First-principles data

Within HSE06, interstitial cobalt diffusion in bulk 2H-MoS$_{2}$ (+1 charge state, unpaired electrons: 2) is found to have a migration barrier (within the (0 0 1) plane) of 0.44 eV.
Within CCSD(T) embedded in RPA+, O migration by the vacancy mechanism in TiO2 (rutile, charge +2) (remark: not checked against measurements) is found to have a migration barrier (one hop, over the shortest distance, 2.54 Å) of 0.79 eV.
Interstitial potassium diffusion in zinc-blende ZnTe (+1 charge state) was studied in RPA+ on r²SCAN's orbitals (remark: The lowest form's or the saddle's largest moves, in the smaller cell and then in HSE06, add up to over 0.8 Å, so HSE06's value is less sure; this method missed its lab check), where its migration barrier (in all three dimensions) equals 1.09 eV.
Within RPA+ on r²SCAN's orbitals, interstitial silver diffusion in rhombohedral LaAlO$_{3}$ (+1 charge state) (remark: this method missed its lab check) is found to have a migration barrier (in all three dimensions) of 1.39 eV.
Interstitial hydrogen diffusion in monoclinic ZrO$_{2}$ (-1 charge state) was studied in RPA+ on r²SCAN's orbitals (remark: this method missed its lab check), where its migration barrier (within the (1 0 0) plane) equals 1.52 eV.
Interstitial antimony diffusion in zinc-blende InP (+1 charge state) was studied in RPA+ on HSE06's orbitals, where its migration barrier (in all three dimensions) equals 0.97 eV.
Interstitial hydrogen diffusion in cuprite Cu$_{2}$O (-1 charge state) was studied in HSE06 (remark: The lowest form's or the saddle's largest moves, in the smaller cell and then in HSE06, add up to over 0.8 Å, so HSE06's value is less sure), where its migration barrier (in all three dimensions) equals 0.16 eV.
Sn migration by the interstitial mechanism in LiTaO3 [R3c] (rhombohedral, charge +4) was studied in HSE06 (remark: In r2SCAN the search met a form with two or more host atoms on other elements' sites, 2.0 eV under the path's top), where its migration barrier (in all three dimensions) equals 4.04 eV.